Calculated properties

GaAl2P2As (P3m1) was studied in PET-OMAD-S (machine-learned potential), where its energy of formation equals -0.47 eV per atom.

Within PBE+U, MnZn2SiO5 (P4/nmm) is found to have an energy of formation of -2.23 eV per atom.

Within DFT-PBE, RbOs2O6 (Fd-3m) is found to have an energy of formation of -1.28 eV per atom.

Within MACE-MPA-0 (machine-learned potential), anatase TiO2 (I41/amd) is found to have an energy of formation of -3.21 eV per atom. Experiment gives it a formation enthalpy of -939.7 kJ/mol (anatase, 298 K).

ZnNiO2 (R-3m, rhombohedral) was studied in DFT-PBEsol, where its energy of formation equals -0.98 eV per atom.

YScInN3 (Imm2) was studied in MACE-MPA-0 (machine-learned potential), where its energy of formation equals -1.11 eV per atom.

NbP (niobium monophosphide) (P63/mmc, hexagonal) was studied in PET-MAD-S 1.6 (machine-learned potential) (remark: doubtful: it relaxed to a cell whose proportions differ from the given one's by over 8%), where its energy of formation equals -0.71 eV per atom.

Sn2CGe (R3m, rhombohedral) was studied in DFT-PBE, where its energy of formation equals 0.65 eV per atom.

MgCo2O4 (magnesium cobaltite) (Pmmn, orthorhombic) was studied in DFT-PBE, where its energy of formation equals -1.47 eV per atom.

Within DFT-PBEsol, rock-salt germanium monoselenide (Fm-3m, cubic) is found to have an energy of formation of -0.24 eV per atom. In experiments on GeSe (Pnma), the formation enthalpy is -50.3 kJ/mol (298.15 K).

ordered In0.5Ga0.5Se0.5Te0.5 (P-6m2, hexagonal) was studied in MACE-MPA-0+D3(BJ) (machine-learned potential), where its energy of formation equals -0.38 eV per atom.

Within DFT-PBEsol, cubic perovskite caesium cadmium fluoride (Pm-3m, cubic) is found to have an energy of formation of -2.46 eV per atom.

Within DFT (r2SCAN), YSc4AlN6 (C2) is found to have an energy of formation of -1.90 eV per atom.

Within DFT-PBE, Nb3W3Zn4 (Amm2, orthorhombic) is found to have an energy of formation of 0.18 eV per atom.

Within DFT (r2SCAN), ordered Hg0.5Zn0.5Al3 (P4/mmm, tetragonal) is found to have an energy of formation of 0.12 eV per atom.

Within DFT-PBE, RuCo2Ag (P3m1, trigonal) is found to have an energy of formation of 0.30 eV per atom.

ZrTaC2 (P4/mmm, tetragonal) was studied in DFT (r2SCAN), where its energy of formation equals -0.91 eV per atom.

ZrSnSe4 (P-4m2, tetragonal) was studied in SevenNet-l3i5 (machine-learned potential), where its energy of formation equals -0.63 eV per atom.

Li3TaSe2Te2 (Cc) was studied in DFT (r2SCAN) (remark: doubtful: it includes the strain energy of another functional's geometry), where its energy of formation equals -0.99 eV per atom.

Within DFT-PBE, Lu2Ni12AsP6 (Pm) is found to have an energy of formation of -0.74 eV per atom.

CoPtNi2 (Pmmm, orthorhombic) was studied in DFT-PBEsol, where its energy of formation equals -0.03 eV per atom.

Within DFT (LDA), ordered Ga0.5In0.5As0.25Sb0.75 (Pm, monoclinic) is found to have an energy of formation of -0.14 eV per atom.

Within PET-MAD-S 1.6 (machine-learned potential), GaInBN3 (P3m1, trigonal) is found to have an energy of formation of -0.18 eV per atom.

SrPbZr2O6 (Pmm2, orthorhombic) was studied in DFT-PBEsol (remark: doubtful: it includes the strain energy of another functional's geometry), where its energy of formation equals -2.94 eV per atom.

Within PBEsol+D3(BJ), NaTl-type LiCd is found to have an energy of formation of -0.28 eV per atom.

Within DFT-PBE, ordered Ba0.5Sr0.5Mg2P2 (P-3m1, trigonal) is found to have an energy of formation of -0.97 eV per atom.

CuZn2O3 (Cm) was studied in vdW-DF-C09 (remark: doubtful), where its energy of formation equals -1.24 eV per atom.

Within PET-OMat-S (machine-learned potential), Na9Sn4 (Cmcm, orthorhombic) is found to have an energy of formation of -0.19 eV per atom.

ordered LiBa0.5Sr0.5H3 (P4/mmm, tetragonal) was studied in DFT-PBEsol, where its energy of formation equals -0.56 eV per atom.

Within DFT-PBE, SbGaAs2 (P3m1, trigonal) (remark: doubtful: it includes the strain energy of another functional's geometry) is found to have an energy of formation of 0.00 eV per atom.

Within DFT-PBEsol, PbGe11 (P3m1, trigonal) is found to have an energy of formation of 0.09 eV per atom.

Ba3Ti2PbO9 (Cmmm) was studied in MACE-MPA-0 (machine-learned potential), where its energy of formation equals -2.73 eV per atom.